Simulation summary

Crystal; Symmetry; System; Theory; Remark; Result; measured
CoGeO3; R32, #155; AFM stacking of FM (10-10) layers; HSE; -; theoretical VBM–CBM gap 2.70 eV; -
Mg2Ge; Pnma; +1.6% biaxial strain in the (001) plane, other dimensions held; HSE; -; theoretical VBM–CBM gap 0.00 eV; unstrained Mg2Ge (Fm-3m): band gap = 0.57 eV
Ga4PtIrSr2; Amm2, #38; +0.75% (001) biaxial strain; r²SCAN; -; volume per atom 21.8 Å3/atom; -
ordered Al0.5Ga0.5B2; Fmm2, #42; -; r²SCAN; -; formation enthalpy 0.19 eV per atom; -
Sn2ZrPb3O9; Cm, #8; -; GGA-PBEsol; doubtful; me* 0.38 m_0; -
ZnZr2N; Cmcm, #63; -; MACE-MPA-0 (machine-learned potential); -; volume per atom 15.7 Å3/atom; -
AlZr3O; Cmcm, #63; +0.5% (001) biaxial strain; HSE12; -; volume per atom 17.1 Å3/atom; -
FeCoAs; F-43m, #216; -; RPA@PBEsol; doubtful: it includes the strain energy of another functional's geometry; formation enthalpy 0.05 eV per atom; -